{"compound": "amorphous In-Zn oxide (In:Zn = 1:1)", "system": "In atom (neighbours O at 2.10, 2.12, 2.13 and 2.14 Å; nearest metal Zn at 3.22 Å; 2.0 Å from the defect) with the most spin in its sphere at an O vacancy (charge +1; the missing O was bonded to 2 In and 2 Zn; nearest metals Zn at 1.9 Å, In at 2.0 Å, In at 2.1 Å, Zn at 2.3 Å and Zn at 3.1 Å)", "method": "r2SCAN", "remark": "not checked against measurements; a learned potential made the glass; it may ionize in a larger cell; this method's Ga and In couplings were 30 to 70% too small in two measured radicals; the isotropic part lacks core polarization; this form is never the stable one in HSE06", "isotropic ¹¹⁵In hyperfine coupling [MHz]": 1113, "principal ¹¹⁵In hyperfine value (smallest in size) [MHz]": 1075, "principal ¹¹⁵In hyperfine value (middle in size) [MHz]": 1078, "principal ¹¹⁵In hyperfine value (largest in size) [MHz]": 1186}